DFT results

At the r2SCAN+rVV10 level, Mg4HgSe5 (I-4m2) shows a contribution of {001} to the surface area of the equilibrium crystal shape (ECS) of 41.2 %.
According to r2SCAN+rVV10, Ag2CdSiTe4 (I-42m) has a contribution of {001} to the surface area of the equilibrium crystal shape (ECS) of 17.5 %.
At the r2SCAN+rVV10 level, La4Ga2O (I4/mmm) shows a contribution of {001} to the surface area of the equilibrium crystal shape (ECS) of 16.5 %.
According to DFT-r2SCAN, La2BiO2 (I4/mmm) has a contribution of {001} to the surface area of the equilibrium crystal shape (ECS) of 0.0 %.
At the DFT-r2SCAN level, Hf3Ge2 (P4/mbm) shows a contribution of {001} to the surface area of the equilibrium crystal shape (ECS) of 0.1 %.
According to r2SCAN+rVV10, KIn2Ga2 (I4/mmm) has a contribution of {001} to the surface area of the equilibrium crystal shape (ECS) of 2.8 %.
According to r2SCAN+rVV10, Ag2CdSiS4 (I-4) has a contribution of {001} to the surface area of the equilibrium crystal shape (ECS) of 0.0 %.
At the DFT-r2SCAN level, CoTh5Se4 (I4/m) shows a contribution of {001} to the surface area of the equilibrium crystal shape (ECS) of 22 %.
According to r2SCAN+rVV10, Ba2AgO2Br2 (I4/mmm) has a contribution of {001} to the surface area of the equilibrium crystal shape (ECS) of 57.1 %.
According to DFT-r2SCAN, scheelite-type PbWO4 (I41/a) (face: (0 0 1)) has a contribution of {001} to the surface area of the equilibrium crystal shape (ECS) of 15 %.
At the DFT-r2SCAN level, Hf2Zr8MnSb5 (I422) shows a contribution of {001} to the surface area of the equilibrium crystal shape (ECS) of 2.7 %.
At the DFT-r2SCAN level, Li8Au (I4/mmm) shows a contribution of {001} to the surface area of the equilibrium crystal shape (ECS) of 3.4 %.
According to r2SCAN+rVV10, Zn2SnGeAs4 (I-4) has a contribution of {001} to the surface area of the equilibrium crystal shape (ECS) of 0.6 %.
At the r2SCAN+rVV10 level, LaCoSb2 (P4/nmm) shows a contribution of {001} to the surface area of the equilibrium crystal shape (ECS) of 4.2 %.
At the DFT-r2SCAN level, Na4USe5 (I4/m) shows a contribution of {001} to the surface area of the equilibrium crystal shape (ECS) of 29 %.
At the DFT-r2SCAN level, Zr3Se (P42/n) shows a contribution of {001} to the surface area of the equilibrium crystal shape (ECS) of 4.1 %.
According to DFT-r2SCAN, La5PTe4 (I4/mmm) (face: (0 0 1)) has a contribution of {001} to the surface area of the equilibrium crystal shape (ECS) of 41.3 %.
At the DFT-r2SCAN level, TiPt8 (I4/mmm) shows a contribution of {001} to the surface area of the equilibrium crystal shape (ECS) of 2 %.
At the r2SCAN+rVV10 level, Ag2BeSiSe4 (I-4) shows a contribution of {001} to the surface area of the equilibrium crystal shape (ECS) of 1.3 %.
At the r2SCAN+rVV10 level, KAuGa3 (I4mm) shows a contribution of {001} to the surface area of the equilibrium crystal shape (ECS) of 5.4 %.
According to DFT-r2SCAN, TiTaN2 (P4/mmm) has a contribution of {001} to the surface area of the equilibrium crystal shape (ECS) of 31.2 %.
According to r2SCAN+rVV10, BaAgSn3 (I4mm) has a contribution of {001} to the surface area of the equilibrium crystal shape (ECS) of 2.7 %.
According to DFT-r2SCAN, ε-Ti2N (P42/mnm) has a contribution of {001} to the surface area of the equilibrium crystal shape (ECS) of 0.6 %.
According to DFT-r2SCAN, CdSnSb2 (I-42d) (face: (0 0 1)) has a contribution of {001} to the surface area of the equilibrium crystal shape (ECS) of 0.0 %.